ordered Cd₀.₇₅Zn₀.₂₅Se (P4̄3m), neutral zinc self-interstitial (Znᵢ), 32-atom cell, from the pure elements by DFT-r2SCAN => formation energy 2.11 eV